Simulation summary

Within linear response in r2SCAN, In4As3S (I-42m) is found to have an electron-phonon mass enhancement parameter λ at the r2SCAN level, after any spin-orbit coupling correction of 0.46.
Within r2SCAN+U, hashemite (BaCrO₄) (spin-paired calculation) is found to have a G of 13 GPa and a Young's modulus of 36.2 GPa.
A (110) slab of tetragonal N1 Ti1 V2 (P4/nmm) was studied in r2SCAN meta-GGA, where its γ_surf equals 2.2 J/m^2.
Within r2SCAN meta-GGA, a (101̄0) slab of trigonal Pt2 Ti3 Zn1 (P3̄m1) is found to have a γ_surf of 1.9 J/m^2.
Within r2SCAN+rVV10, a (102̄) slab of monoclinic C1 Cs1 F3 O1 (P2₁/c) is found to have an ionization energy of 7.3 eV.
Within r2SCAN meta-GGA, tetragonal Co4 Ge7 Zr4 (I4/mmm) is found to have a hardening of the highest Raman-active phonon for 1% linear compression of 12.5 cm-1.
Within HSE06 hybrid DFT, monoclinic As1 Sb1 Sn1 Zn1 (Cc) is found to have a theoretical direct gap E_g^dir of 0.52 eV.
Within r2SCAN meta-GGA, CaB₂O₄(I) is found to have a net magnetic moment μ of 0.0 Bohr magnetons per atom.